Simulation summary

r²SCAN+SOC run on BeCdSn2Bi4 [I-4] (remark: doubtful: it includes the strain energy of another functional's geometry) finished: formation energy = 0.13 eV/atom
PET-OMat-S (machine-learned potential) run on InPt2Sc [P63/mmc] finished: formation energy = -0.88 eV/atom
DFT (r2SCAN) run on RbBeP [P63/mmc] finished: formation energy = -0.50 eV/atom
PET-MAD-S 1.6+D3(BJ) (machine-learned potential) run on Fr2TiCl6 [Fm-3m] finished: formation energy = -2.24 eV/atom